1. beta-Ga₂O₃ in C2/m, Fe_Ga-Li_Ga pair, charge +1, spin 3, on the Ga site with 4 O at a mean 1.84 Å and the Ga site with 6 O at a mean 2.00 Å, about C1 symmetry, nucleus: Fe with 6 O at 1.71 to 2.13 Å, part of the defect and with the most spin: DFT-HSE06 (remark: transition-metal guests' couplings missed their lab check; the orbital term is left out, and may be large) principal ⁵⁷Fe hyperfine value (smallest in size) -8.13 MHz, principal ⁵⁷Fe hyperfine value (middle in size) -11.4 MHz, principal ⁵⁷Fe hyperfine value (largest in size) -17.9 MHz, core-polarization part of the isotropic ⁵⁷Fe hyperfine coupling -20.4 MHz